Computed values

[r2SCAN+rVV10] amorphous HfO₂ with 6.7 OH per 100 Å² of surface, HfCl4 adsorbed on a full inhibitor layer of dichlorodimethylsilane (bound by SiMe2Cl2 + H* → SiC2H6Cl* + HCl; 3.3 per nm²), cell footprint 1.19 nm² (remark: one patch of a glass that a learned potential made): shortest distance from the molecule's Hf to an inhibitor's Cl = 2.82 Å, height of the precursor's Hf above the undisturbed layer's top heavy atom = -0.4 Å, net Bader charge of the adsorbed molecule = -0.04 e
[transition-state theory on rev-vdW-DF2//r2SCAN+rVV10] dried amorphous SiO₂ surface exposing strained Si sites (free OH density 1.4 nm⁻²), reaction Ru(EtCp)2 → RuC14H17* + H* (Ru(EtCp)2 = bis(ethylcyclopentadienyl)ruthenium) at a full inhibitor layer of aniline (bound by aniline → C6H6N* + H*; 1.4 per nm²), less one molecule per cell,, 1.45 nm² periodic slab, gas held at 10 Pa (remark: not checked against measurements; an unconfirmed saddle; one patch of a glass that a learned potential made; the slab has a lower form; with estimated vibrations): log10 of the reverse rate constant in s⁻¹ (250 °C) = -2.4, log10 of the reaction probability per collision (250 °C) = -5.0
[transition-state theory on rev-vdW-DF2//r2SCAN+rVV10] clean (0001) facet of Ru, reaction Hf(NMe2)4 → C8H23HfN4* + H* (by C-H scission; Hf(NMe2)4 = tetrakis(dimethylamido)hafnium) at a full inhibitor layer of (dimethylamino)dimethyl(octyl)silane (bound by SiMe2(nOct)(NMe2) → SiC12H28N* + ½ H2; 1.9 per nm²), less one molecule per cell,, 1.57 nm² periodic slab, gas held at 10 Pa (remark: not checked against measurements; an unconfirmed saddle; assumes that the H is carried off; the inhibitors move aside, over an unknown barrier; the reference layer relaxed to a lower form; with estimated vibrations): log10 of the net rate per site in s⁻¹, ignoring competing reactions (150 °C) = -1.5, log10 of the net rate per site in s⁻¹, ignoring competing reactions (250 °C) = -2.5, log10 of the net rate per site in s⁻¹, ignoring competing reactions (350 °C) = -3.2
[rev-vdW-DF2//r2SCAN+rVV10] amorphous MoO₃ slab with a surface OH density of 4.1 per nm², modeling the native oxide on molybdenum, reaction MoCl5 → MoCl4* + Cl* at a full inhibitor layer of butylphosphonic acid (bound by BuPO3H2 + OH* → PC4H10O3* + H2O; 3.4 per nm²), cell footprint 1.46 nm² (remark: not checked against measurements; a lower path may exist; a structure isn't fully relaxed; from a constrained structure, not a true saddle; may be too low, as electrons probably enter the slab's coarsely sampled conduction band; one patch of a glass that a learned potential made): transition-state energy (relative to the separated reactants) = -0.24 eV, activation barrier (from the adsorbed state) = 0.75 eV, shift of the transition-state energy by the inhibitor (inhibited less uninhibited surface, each at its best site) = 0.51 eV
[optB88-vdW//r2SCAN+rVV10] clean (111) facet of Cu, bis(ethylcyclopentadienyl)ruthenium adsorbed on a full inhibitor layer of isopropanol (bound by iPrOH → C3H7O* + ½ H2; 3.4 per nm²), cell footprint 1.48 nm² (remark: not checked against measurements): molecular adsorption energy (negative if bound) = -0.79 eV
[transition-state theory on optB88-vdW//r2SCAN+rVV10] clean (110) facet of W, reaction [C4H9S]* + HfCp(NMe2)3 → NMe2* + [C4H9S]Hf(C5H5)(NMe2)2 (HfCp(NMe2)3 = (cyclopentadienyl)tris(dimethylamido)hafnium) at a full inhibitor layer of butanethiol (bound by BuSH → C4H9S* + ½ H2; 6.1 per nm²), less one molecule per cell,, 1.48 nm² periodic slab, gas held at 10 Pa (remark: not checked against measurements; from a constrained structure, not a true saddle; the reference layer relaxed to a lower form; with estimated vibrations): log10 of the rate constant of the reaction from the adsorbed state in s⁻¹ (250 °C) = -69.6
[rev-vdW-DF2//r2SCAN+rVV10] wurtzite CoO(0001) with 5.7 bridging OH per nm² (a model of cobalt's native oxide), carrying the product of Ru(dmbd)(CO)3 → Ru(dmbd)(CO)2* + CO, reaction Ru(dmbd)(CO)2* + H2 → Ru(dmbd)(CO)2(H2) (which leaves the surface), 1.40 nm² cell (remark: not checked against measurements; other bonds change too; this method nearly closes the oxide's gap): reaction energy (from the separated reactants to the adsorbed products) = 0.32 eV
[optB88-vdW//r2SCAN+rVV10] TiN(111), with a full layer of O in the places of the next N, and H on one O in three, carrying the product of O-H* + Ru(EtCp)2 → O-Ru(EtCp)* + EtCpH, reaction Ru(EtCp)* + H2 → RuH* + EtCpH, cell footprint 0.93 nm² (remark: not checked against measurements; a structure isn't fully relaxed; the precursor's own reaction is doubtful): reaction energy (from the separated reactants to the adsorbed products) = 0.56 eV, reaction energy (from the separated reactants to the separated products) = 2.68 eV, desorption energy of the gaseous product = 2.12 eV